| Formula | Case | Theory | Result |
|---|---|---|---|
| gaseous thiophene⁺ | doublet, cation of: thiophene | ωB97X-D3(BJ) | algebraically smallest Hirshfeld charge of an individual CH moiety 0.14 e; most positive Hirshfeld fragment charge of any CH unit 0.21 e; Hirshfeld charge of the sulfur atom 0.31 e; Hirshfeld spin population per CH group (minimum value) 0.09; max. Hirshfeld spin population per CH group 0.40; integrated spin density on the S atom (Hirshfeld partitioning) 0.01 |
| gaseous pyridine | - | ωB97X-D3(BJ) | algebraically smallest Hirshfeld charge of an individual CH moiety 0.00 e; most positive Hirshfeld fragment charge of any CH unit 0.08 e; Hirshfeld charge of the nitrogen atom -0.19 e |
| gaseous furan⁺ | doublet, cation of: furan | ωB97X-D3(BJ) | algebraically smallest Hirshfeld charge of an individual CH moiety 0.15 e; most positive Hirshfeld fragment charge of any CH unit 0.35 e; Hirshfeld charge of the oxygen atom -0.01 e; Hirshfeld spin population per CH group (minimum value) 0.1; max. Hirshfeld spin population per CH group 0.40; integrated spin density on the O atom (Hirshfeld partitioning) 0.02 |